First-principles data

B3LYP-D4/C-PCM with 12 explicit outer waters gives aqueous [Ce(C3H2O4)2(H2O)4]⁻ (square antiprismatic, doublet, ligand bound by 4 carboxyl O; ligand, in any protonation state: malonate) an average distance from cerium to the coordinated carboxyl oxygen of 2.473 Å, a ⟨r(Ce–OH2)⟩ of 2.634 Å, a number of hydrogen bonds donated to outer-sphere water molecules of 6 and a total number of HBs accepted from the outer solvating waters of 12.

B3LYP-D4/C-PCM with 12 explicit outer waters gives the aqueous species Ce(C4H2O4)(H2O)8⁺ (capped square antiprismatic, doublet, ligand bound by 1 carboxyl O; ligand, in any protonation state: maleate) an average distance from cerium to the coordinated carboxyl oxygen of 2.456 Å, a ⟨r(Ce–OH2)⟩ of 2.634 Å, a number of hydrogen bonds donated to outer-sphere water molecules of 10 and a total number of HBs accepted from the outer solvating waters of 6.